vdW-DF-cx gives Ir₃Pt₄Cu (space group #123) a computed band gap of 0.00 eV.
SevenNet-l3i5 (machine-learned potential) predicts that Gd₄PtHg₂Ga (space group #47) (-0.75% [010] uniaxial strain) has an energy relative to the unstrained cell of 0.146 meV/atom and a uniaxial stress, positive in tension of -0.246 GPa.
r2SCAN predicts that Lu₃ZrAs₄ (space group #65) (cell parameters taken from Y₃ZrAs₄) has a density of states within about 0.2 eV of the Fermi level of 0.242 states/eV per atom, a shear modulus (Hill average) of 59.65 GPa, a Young's modulus (Hill average) of 141.8 GPa, a Poisson's ratio (Hill average) of 0.188, a longitudinal speed of sound in a polycrystal of 4.368 km/s and a transverse speed of sound in a polycrystal of 2.707 km/s.
LDA predicts that Ru2Co5Ni (space group I4/mmm) (remark: without LO-TO splitting) has a top optical phonon of 298 cm-1.
PBEsol predicts that PdPt₃Al₈ (space group #221) has a volume of 17.0 Å³/atom.
HISS+SOC gives SrCuSn (space group P63/mmc) a density of states within about 0.2 eV of the Fermi level of 0.506 states/eV per atom.
rVV10 gives C2H12Ga2N2 (space group P21/c) (at 0.5 GPa) a mean electron mass of 1.15 m_e.
PBEsol predicts that Ca₄TiN₄ (space group #2) (-2% [001] uniaxial strain) has a computed band gap of 1.59 eV.
PET-OMat-S (machine-learned potential) gives Cs2BaPb2Te4 (space group C2/m) a volume of 46.5 Å³/atom.
HSE06 predicts that Sc₂MnFeIr₂Al₂ (space group #115) has a net moment of 0.43 μB/atom.
r2SCAN predicts that BaCaSr₂Zn₂Bi₄ (space group #8) (-1.5% equibiaxial strain in (001)) has a computed band gap of 0.18 eV.
PET-OMat-S (machine-learned potential) predicts that Y₂SnC (space group #194) ([112̄0] axis strained by -3.6%, remaining dimensions unchanged) has an energy relative to the unstrained cell of 13.96 meV/atom and a uniaxial stress, positive in tension of -5.600 GPa.
rev-vdW-DF2 predicts that SbCl₅ (antimony(V) chloride) (space group #194) (at p = 1 GPa) has a computed band gap of 1.10 eV.
PBE0-1/3 gives CsPbBr3 (space group R-3c) a computed smallest direct gap of 3.727 eV.
r2SCAN+rVV10 predicts that V5ZnC2 (space group Immm) has a density of states within about 0.2 eV of the Fermi level of 0.466 states/eV per atom.
PET-OMat-S (machine-learned potential) gives Ba2CoCuN2 (space group Pmmm) a volume of 19.4 Å³/atom.
HSE06 predicts that thortveitite-type scandium digermanate (space group #12) has an onset of strong absorption (10 per μm) of 6.908 eV, a reflectance at 589 nm of 7.883 %, a refractive index at 589 nm of 1.781, an extinction coefficient at 589 nm of 0.000, a refractive index at 193 nm of 2.198 and an extinction coefficient at 193 nm of 0.010. In experiments on it, the refractive index is 1.847.
PET-OMat-S (machine-learned potential) gives Cs₂PdHgBr₆ (space group #139) (-3% [100] uniaxial strain) a volume of 36.4 Å³/atom.
HSE06 predicts that MoCr4In (space group F-43m) has a computed band gap of 0.00 eV.
r2SCAN gives CoGaAl (space group P42/mmc) a density of states within about 0.2 eV of the Fermi level of 0.463 states/eV per atom.
r2SCAN predicts that BaLaFe₂O₆ (space group #123) has a density of states within about 0.2 eV of the Fermi level of 0.235 states/eV per atom, a spin polarisation near the Fermi level of -12.78 % and a largest spin moment on one atom of 3.674 μB.
PBEsol predicts that CdZrO₃ (cadmium zirconate) (space group #148) has an energy of formation of -2.51 eV/atom.
LDA predicts that SrHOF (space group P63mc) (+4.5% shear strain between [1-100] and [11-20]) has a computed band gap of 4.72 eV.
LDA predicts that AgNbO₃ (silver niobium oxide) (space group #148) has an energy of formation of -2.27 eV/atom.